Simulation summary

- monoclinic Cd₆SeSTe₄ (C2, #5): optPBE-vdW formation enthalpy -0.4 eV per atom
- cubic Hf₃Sn intermetallic (Pm3̄n, #223): rev-vdW-DF2 formation enthalpy -0.2 eV per atom